{"formula": "GaAl5As6", "sg": "#156", "case": "with the lattice vectors of GaAl5P6", "xc": "GGA-PBEsol", "avg. NN distance rNN [angstrom]": 2.366, "average As-site bond length (4 nearest neighbors) [angstrom]": 2.367}
{"formula": "AgYO2", "sg": "#166", "case": "with the lattice vectors of KYO2", "xc": "GGA-PBE", "avg. NN distance rNN [angstrom]": 2.440, "average Ag-site bond length (6 nearest neighbors) [angstrom]": 2.822}
{"formula": "YGaN2", "sg": "#115", "case": "with the lattice vectors of InGaN2", "xc": "GGA-PBEsol", "avg. NN distance rNN [angstrom]": 2.005, "average Y-site bond length (4 nearest neighbors) [angstrom]": 2.163}
{"formula": "InGaSb2", "sg": "P3m1", "case": "+5.4% shear strain between [1-100] and [0001]", "xc": "GGA-PBEsol", "avg. NN distance rNN [angstrom]": 2.709, "min. Ga–1NN distance [angstrom]": 2.663, "longest Ga–neighbour distance in the first coordination sphere [angstrom]": 2.716}